DFT results

With r²SCAN+rVV10, we obtain for interstitial F at the coincidence interface of Al3Sc(111) with two sheets of graphene (most stable site, one solute atom per 0.87 nm², matched at 3:16 surface cells, rotated by 30°, graphene strained by 1.8% and 1.8%) (remark: an idealized interface, with no sites tried inside the graphene) a closest F-Al separation at the solute atom of 1.80 angstrom, a closest F-Sc separation at the solute atom of 2.09 angstrom, a Bader charge on the F solute atom of -0.94 e and a F solute Voronoi volume of 16.1 Å3.